Calculated properties

[r2SCAN] an N vacancy near the interface of Si3N4 on Si(001), 0.3 Å into the amorphous Si3N4 from interface 1 (remark: one site in one model; shallow levels aren't counted; the defect moves or rebonds away from this site): charge state stable for all Fermi levels in the Si band gap = 1 e
[HSE06] Si-site B complexed with H in the vicinity of the Si(001)–SiO2 interface, z = 7.8 Å into Si, with z = 0 at interface 1 (remark: one site in one model; shallow levels aren't counted): charge state stable for all Fermi levels in the Si band gap = 0.00 e